{"formula": "Zr₃Te₄(101̄) slab", "sg": "C2/m, No. 12", "case": "top layer Te, then Zr", "xc": "r²SCAN+rVV10", "E_vac − EF [eV]": 4.09}